First-principles data

Calculations on Ca3ZnN2O in P4/mmm, no. 123 with PBEsol (remark: without LO-TO splitting) yield a highest zone-center phonon frequency of 691 cm-1.

With HLE17, we obtain for MnOsAl in P4/nmm, no. 129 (under uniaxial strain of +2% in the [100] direction) a calculated band gap of 0.0 eV.

Calculations on hexagonal La2O3 with r²SCAN yield a static dielectric constant of 26. Experiment gives it a static permittivity of 30 (hexagonal).

With r²SCAN, we obtain for InBiOTe in Cmme, no. 67 (P = 1.5 GPa) a lowest optical phonon at the zone centre (negative if imaginary) of -78.64 cm⁻¹.